methylated amorphous SiO2 (a model of SiOCH), with 2.8 Si-CH3 and 1.4 OH per nm², reaction O-H* + BuCHCH2 → O-(BuCHCH2·H)* (BuCHCH2 = 1-hexene), 1.45 nm² cell, gas at 10 Pa / transition-state theory on rev-vdW-DF2//r2SCAN+rVV10 (remark: this method missed its lab check on sticking probabilities; one patch of a glass that a learned potential made; the slab may have a lower form) / Arrhenius activation energy of the reaction from the adsorbed state (250 °C) 1.65 eV / log10 of the rate constant of the reaction from the adsorbed state in s⁻¹ (250 °C) -4.3 / log10 of the reverse rate constant in s⁻¹ (250 °C) -5.7 / log10 of the reaction probability per collision (250 °C) -16.4